Zr2TiSe3Te3 (Cm, No. 8) / rVV10 / lowest ω_opt(Γ) (< 0 if imaginary) 45.72 1/cm
CoPt2Ni (R-3m, No. 166) / MACE-MPA-0 (machine-learned potential) / lowest ω_opt(Γ) (< 0 if imaginary) 59.26 1/cm
BeZn2S3 (Imm2, No. 44) / PET-OMAD-S+D3(BJ) (machine-learned potential) / lowest ω_opt(Γ) (< 0 if imaginary) 89.88 1/cm
VNi5 (Cmmm, No. 65) / MEAM (force field) (remark: doubtful: it relaxed to a cell whose proportions differ from the given one's by over 8%) / lowest ω_opt(Γ) (< 0 if imaginary) 123.1 1/cm
Ba2SbSnP (P21/m) / DFT (PBEsol) (remark: doubtful: it relaxed to a cell whose proportions differ from the given one's by over 8%) / lowest ω_opt(Γ) (< 0 if imaginary) 33.64 1/cm
Mn2CoAl2B2 (Cmmm, No. 65) / DFT (PBEsol) / lowest ω_opt(Γ) (< 0 if imaginary) 158.7 1/cm
CaFeNiAs2 (I-4m2, No. 119) / PET-OMat-S (machine-learned potential) (remark: not the ground state) / lowest ω_opt(Γ) (< 0 if imaginary) 96.52 1/cm
Au4Cu4Ge (I4/mmm, No. 139) / DFT (PBEsol) / lowest ω_opt(Γ) (< 0 if imaginary) 10.11 1/cm
Ti3Co2Cu3 (P-62m, No. 189) / EAM (force field) / lowest ω_opt(Γ) (< 0 if imaginary) 53.23 1/cm
HMnCl3 (P-1) / rVV10 (remark: not the ground state) / lowest ω_opt(Γ) (< 0 if imaginary) 52.08 1/cm
YTaN2O (Pmc21) / SevenNet-l3i5 (machine-learned potential) / lowest ω_opt(Γ) (< 0 if imaginary) 76.28 1/cm
YFePdSi2 (I-4m2, No. 119) / DFT (PBEsol) / lowest ω_opt(Γ) (< 0 if imaginary) 148.5 1/cm
Pd2NiAu (R-3m, No. 166) / MACE-MPA-0 (machine-learned potential) / lowest ω_opt(Γ) (< 0 if imaginary) 53.65 1/cm
Zr3Ga3Al (C2/m, No. 12) / DFT (PBEsol) / lowest ω_opt(Γ) (< 0 if imaginary) 73.63 1/cm
Fe5Co6Al (Immm, No. 71) / EAM (force field) / lowest ω_opt(Γ) (< 0 if imaginary) 77.21 1/cm
Sn4GeTe5 (I4, No. 79) / PET-OMAD-S (machine-learned potential) / lowest ω_opt(Γ) (< 0 if imaginary) 29.01 1/cm
CaLa2ZrO6 (P2_1/c, No. 14) / MACE-MPA-0 (machine-learned potential) / lowest ω_opt(Γ) (< 0 if imaginary) 61.34 1/cm
FeCo4Ni3 (R3m, No. 160) / MEAM (force field) / lowest ω_opt(Γ) (< 0 if imaginary) 56.77 1/cm
LaYBi2 (R-3m, No. 166) / PET-OMat-S (machine-learned potential) / lowest ω_opt(Γ) (< 0 if imaginary) 80.70 1/cm
CuIn4 (P4/nbm) / MACE-MPA-0 (machine-learned potential) / lowest ω_opt(Γ) (< 0 if imaginary) 39.51 1/cm
InAuZrTe3 (P2_1/m, No. 11) / SevenNet-l3i5 (machine-learned potential) (remark: doubtful: it relaxed to a cell whose proportions differ from the given one's by over 8%) / lowest ω_opt(Γ) (< 0 if imaginary) 26.65 1/cm
Ba3FeSb2O6 (P-3m1, No. 164) / MACE-MPA-0 (machine-learned potential) (remark: not the ground state) / lowest ω_opt(Γ) (< 0 if imaginary) -73.74 1/cm
Sc4IrNi2 (R-3m) / DFT (PBEsol) / lowest ω_opt(Γ) (< 0 if imaginary) 124.3 1/cm
Ca3NiAl3Si2 (P-62m, No. 189) / DFT (PBEsol) / lowest ω_opt(Γ) (< 0 if imaginary) 134.3 1/cm